Simulation summary

Calculations on P substituting for N (site 3 of 4) in Sr2NbN3 (C2/c) (1 in 12) with rev-vdW-DF2 (remark: doubtful: it includes the strain energy of another functional's geometry) yield an energy of substitution of 0.75 eV.
Calculations on a lead substitutional on tin (Pb_Sn) (site 2 of 2) in F3Sn (#225) (1 of 8 replaced) with DFT-PBEsol yield an energy of substitution of -0.37 eV.